| formula | space group | system | theory | remark | result |
|---|---|---|---|---|---|
| Al4Zr2C5 | R-3m | - | PBEsol | - | density of states within about 0.4 eV of the Fermi level 0.175 states/eV per atom |
| La2FeZnC | P4/mmm | Ga substituting for Zn, 16.7% Ga | HSEsol | - | density of states within about 0.4 eV of the Fermi level 0.547 states/eV per atom; spin polarisation near the Fermi level 9.40 %; net spin moment of the cell 12.65 μB; largest spin moment on one atom 2.709 μB |
| Mg14InGa | P4/mmm | Li substituting for Ga, 1 in 4 | r2SCAN+SOC | doubtful | density of states within about 0.4 eV of the Fermi level 0.357 states/eV per atom |
| Si8C7Ge | Pmm2 | - | PBEsol+D3(BJ)-ATM | - | density of states within about 0.4 eV of the Fermi level 0.075 states/eV per atom |
| Si5C3 | P3m1 | - | LDA | - | density of states within about 0.4 eV of the Fermi level 0.208 states/eV per atom |
| NbAu2 | P6/mmm | Zr_Au center, 8.33% Zr-doped | r2SCAN+SOC | - | density of states within about 0.4 eV of the Fermi level 0.592 states/eV per atom |
| Ti4SnPN2 | P-6m2 | - | HSE06 | - | density of states within about 0.4 eV of the Fermi level 0.416 states/eV per atom |
| CoCu2Al2 | I4mm | Mn_Co center, substituted fraction x = 1/5 | r2SCAN+rVV10 | - | density of states within about 0.4 eV of the Fermi level 0.391 states/eV per atom; spin polarisation near the Fermi level -21.59 %; net spin moment of the cell 7.031 μB; largest spin moment on one atom 3.530 μB |
| Mg3La4Ge | P4/mmm | - | r2SCAN+SOC | - | density of states within about 0.4 eV of the Fermi level 0.905 states/eV per atom |
| ScAgZnAl | F-43m | Ga_Al center, substituted fraction x = 1/8 | vdW-DF3-opt1 | - | density of states within about 0.4 eV of the Fermi level 0.325 states/eV per atom |
| TiCo3 | C2/m | - | vdW-DF2 | - | density of states within about 0.4 eV of the Fermi level 1.552 states/eV per atom; largest spin moment on one atom 0.000 μB |
| Pd2MnTe4 | I4_1/amd | Sb_Te center, substituted fraction x = 1/16 | optB86b-vdW | - | density of states within about 0.4 eV of the Fermi level 0.645 states/eV per atom; spin polarisation near the Fermi level -13.54 %; net spin moment of the cell 9.881 μB; largest spin moment on one atom 2.941 μB |
| Zr3TaS8 | R-3m | Nb_Ta center, substituted fraction x = 1/4 | r2SCAN+rVV10+SOC | - | density of states within about 0.4 eV of the Fermi level 0.323 states/eV per atom |
| W2Rh9Zn | P4/mmm | Co_Rh center (site 4 of 4), 5.56% Co-doped | rMS-RPBEl | - | density of states within about 0.4 eV of the Fermi level 0.730 states/eV per atom |
| Sr2Ca6Ir | Fm-3m | Pd substituting for Ir, 1 in 4 | HSE06 | - | density of states within about 0.4 eV of the Fermi level 0.769 states/eV per atom |
| Ba2NiP | R3m | neutral V_Ba center (site 2 of 2), calculated in a cell of 28 atoms | r2SCAN+rVV10 | - | density of states within about 0.4 eV of the Fermi level 0.625 states/eV per atom |
| NbMoPt14 | P4/mmm | neutral Pt vacancy (site 5 of 5), 32-atom cell | HSE12s | - | density of states within about 0.4 eV of the Fermi level 0.592 states/eV per atom |
| Ca2Rh4Sn3Sb | P-4m2 | - | AM05 | - | density of states within about 0.4 eV of the Fermi level 0.522 states/eV per atom |
| SrW4O12 | Im-3m | neutral C_i center, calculated in a cell of 34 atoms | r2SCAN+SOC | doubtful: the cell's symmetry or starting geometry may have kept it from a lower structure | density of states within about 0.4 eV of the Fermi level 0.356 states/eV per atom |
| SrPdAg4 | P-6m2 | - | r2SCAN | - | density of states within about 0.4 eV of the Fermi level 0.290 states/eV per atom |
| CaLaY2Ru | P4/mmm | neutral V_Ca center, calculated in a cell of 30 atoms | HISS | - | density of states within about 0.4 eV of the Fermi level 0.742 states/eV per atom |
| Sc5Co2Te | Fmmm | substitutional vanadium on the Sc site (4-fold site), substituted fraction x = 1/20 | PBEsol | - | density of states within about 0.4 eV of the Fermi level 0.974 states/eV per atom |
| LaHf2Ir2 | I4/mmm | Pt substituting for Ir, 25% Pt | PBEsol | - | density of states within about 0.4 eV of the Fermi level 0.745 states/eV per atom |
| Y4GaAsS2 | P2/m | neutral Ga_S center (site 1 of 2), calculated in a cell of 32 atoms | r2SCAN | - | density of states within about 0.4 eV of the Fermi level 0.384 states/eV per atom |